Simulation summary

We ran r²SCAN on monoclinic KBaBiPoO₆ (P2₁/m) and found that its nearest neighbours (Po–O) is 2.05 Å, its nearest neighbours (Bi–O) is 2.24 Å, its nearest neighbours (Ba–O) is 2.83 Å and its nearest neighbours (K–O) is 2.88 Å.
When tetragonal LaYIn₂ intermetallic (P4/mmm) is calculated with r²SCAN, the nearest neighbours (La–In) is 3.35 Å and the nearest neighbours (Y–In) is 3.35 Å.
We ran r2SCAN+U on trigonal MnSb₂O₆ (P321) and found that its nearest neighbours (Sb–O) is 1.98 Å and its nearest neighbours (Mn–O) is 2.12 Å.
When tetragonal lithium cobalt indium fluoride (LiCoInF₆) (P4₂nm) is calculated with r2SCAN+U, the nearest neighbours (Co–F) is 2.02 Å, the nearest neighbours (Li–F) is 2.02 Å and the nearest neighbours (In–F) is 2.08 Å.
We ran r²SCAN on tetragonal Ni₉CuSn₂ intermetallic (P4/mmm) and found that its nearest neighbours (Ni–Cu) is 2.46 Å, its nearest neighbours (Ni–Ni) is 2.46 Å and its nearest neighbours (Ni–Sn) is 2.58 Å.
When Zr3RhS (Cmcm) is calculated with r²SCAN, the nearest neighbours (Zr–S) is 2.52 Å and the nearest neighbours (Zr–Rh) is 2.69 Å.
When cubic FeRh₆Ir intermetallic (Fm-3m) is calculated with r²SCAN, the nearest neighbours (Fe–Rh) is 2.68 Å and the nearest neighbours (Rh–Ir) is 2.68 Å.
When monoclinic CoFeP₄O₁₂ (C2/c) is calculated with r2SCAN+U, the nearest neighbours (P–O) is 1.47 Å, the nearest neighbours (Co–O) is 2.04 Å and the nearest neighbours (Fe–O) is 2.04 Å.
We ran r2SCAN+U+rVV10 on hexagonal cesium vanadium chloride (Cs₃V₂Cl₉) (P6₃/mmc) and found that its nearest neighbours (V–Cl) is 2.30 Å and its nearest neighbours (Cs–Cl) is 3.58 Å.
When Yb3Ni6Si2 (Im-3m) is calculated with r²SCAN, the nearest neighbours (Ni–Si) is 2.37 Å and the nearest neighbours (Yb–Ni) is 2.80 Å.
When La3PdGa3 (C2/m) is calculated with r²SCAN, the nearest neighbours (Ga–Ga) is 2.46 Å, the nearest neighbours (Pd–Ga) is 2.62 Å, the nearest neighbours (La–Ga) is 3.12 Å and the nearest neighbours (La–Pd) is 3.17 Å.
We ran r²SCAN on orthorhombic barium yttrium silicide (BaYSi₄) (Pbam) and found that its nearest neighbours (Si–Si) is 2.37 Å, its nearest neighbours (Y–Si) is 2.98 Å and its nearest neighbours (Ba–Si) is 3.43 Å.
When monoclinic thallium zinc bromide (Tl₂ZnBr₈) (C2/m) is calculated with r2SCAN+rVV10, the nearest neighbours (Tl–Br) is 2.54 Å and the nearest neighbours (Zn–Br) is 2.59 Å.
We ran r2SCAN+rVV10 on monoclinic strontium scandium hafnium arsenide (Sr₃Sc₂HfAs₆) (C2/m) and found that its nearest neighbours (Hf–As) is 2.73 Å, its nearest neighbours (Sc–As) is 2.77 Å and its nearest neighbours (Sr–As) is 3.09 Å.
When orthorhombic ZrRh₃In₂ intermetallic (Cmmm) is calculated with r²SCAN, the nearest neighbours (Rh–In) is 2.76 Å and the nearest neighbours (Zr–Rh) is 2.77 Å.
When tetragonal lanthanum cobalt ruthenium germanide (LaCoRuGe₂) (I-4m2) is calculated with r²SCAN, the nearest neighbours (Co–Ge) is 2.40 Å, the nearest neighbours (Ru–Ge) is 2.40 Å and the nearest neighbours (La–Ge) is 3.26 Å.